First-principles data

Q: What does r2SCAN give for the vanadium ruthenium rhodium germanide VRuRhGe (I4̄m2)?
A: The magnetization is 0.11 T and the spin polarization at the Fermi level is 23 %.

Task: estimate the r²SCAN+U result for Co2(PO4)Cl (C2/c).
Answer: E above hull 0.0 meV atom⁻¹ and ρ_calc 3.94 g/cm³
Experiment gives it a density of 3.92 g/cm³ (single crystal).